{"formula": "HgGeSe2(100) surface", "sg": "No. 31", "case": "3.9 Å film", "xc": "HSE06", "ionization potential [eV]": 6.00}
{"formula": "Ti3MoAl8", "sg": "No. 44", "case": "neutral aluminum vacancy (site 4 of 8), 24-atom cell", "xc": "r²SCAN", "density of states within about 0.4 eV of the Fermi level [states/eV per atom]": 0.532}
{"formula": "ordered Al0.25Ga0.75N", "sg": "No. 215", "xc": "PBEsol", "density [g/cm³]": 5.446, "mean distance to the nearest neighbour [Å]": 1.915, "lattice constant a [Å]": 4.466, "mean distance from Ga to its 4 nearest neighbours [Å]": 1.947}
{"formula": "ordered CdSi0.5Ge0.5As2", "sg": "No. 82", "xc": "SevenNet-0 (machine-learned potential)", "shear modulus (Hill average) [GPa]": 14.96, "Young's modulus (Hill average) [GPa]": 41.04, "highest zone-centre vibration of the computed cell [cm⁻¹]": 320.6, "energy of mixing from CdSiAs2 and CdGeAs2 in the I-42d structure [meV/atom]": 0.394, "Poisson's ratio (Hill average)": 0.371, "longitudinal speed of sound in a polycrystal [km/s]": 3.805}
{"formula": "ordered BaZr0.5Ti0.5O3", "sg": "No. 225", "xc": "PBEsol", "static permittivity": 106.9}
{"formula": "ordered Mg0.5Cd0.25Hg0.25Te", "sg": "No. 6", "case": "neutral magnesium vacancy (site 1 of 2), 32-atom cell", "xc": "LDA", "remark": "doubtful", "net spin moment of the cell [μB]": 0.001}
{"formula": "Al3BN4", "sg": "No. 111", "case": "neutral lithium interstitial defect, under +2.4% of biaxial strain in the (001) plane, 32-atom cell, from the pure elements", "xc": "PBEsol", "defect formation energy [eV]": 1.49}
{"formula": "VMo3N4", "sg": "No. 164", "xc": "rSCAN", "density of states within about 0.4 eV of the Fermi level [states/eV per atom]": 0.397}
{"formula": "ordered W0.5Mo0.5Si2(100) surface", "sg": "No. 65", "case": "11.4 Å film", "xc": "MACE-MPA-0 (machine-learned potential)", "surface energy [J/m²]": 2.06}
{"formula": "ordered In0.5Ga0.5Se", "sg": "No. 164", "case": "two-dimensional crystal, 1 layer", "xc": "PBE+D3(BJ)", "remark": "doubtful", "ionization potential [eV]": 5.84}
{"formula": "Al3As2Sb", "sg": "No. 8", "case": "aluminum-site germanium (next to 3 As and 1 Sb), 1 in 15", "xc": "PBEsol+D3", "remark": "doubtful: it includes the strain energy of another functional's geometry", "substitution energy [eV]": 1.48}
{"formula": "CoPtCu", "sg": "P3m1", "case": "Ag substituting for Cu, 11.1% Ag", "xc": "PBEsol", "lattice constant a [Å]": 2.649, "lattice constant c [Å]": 6.305, "mean distance from the doped site to its 12 nearest neighbours [Å]": 2.671, "change in volume per atom [%]": 1.377}
{"formula": "NbVN2", "sg": "No. 25", "case": "neutral oxygen interstitial defect, 32-atom cell, from the pure elements", "xc": "PBE", "defect formation energy [eV]": 2.92}
{"formula": "Ru2GeSi", "sg": "P21", "case": "(100) surface, 4.8 Å film", "xc": "PBEsol", "mean distance to the nearest neighbour [Å]": 2.420, "distance between the film's outermost nuclei [Å]": 3.280, "shortest distance between two atoms [Å]": 2.368}
{"formula": "Ba3Cd2As4(010) surface", "sg": "No. 12", "case": "7.0 Å film", "xc": "PBE", "work function [eV]": 3.13}
{"formula": "Zn2AsBr(11-20) surface", "sg": "No. 160", "case": "10.1 Å film", "xc": "r2SCAN+rVV10", "calculated smallest direct gap [eV]": 1.223}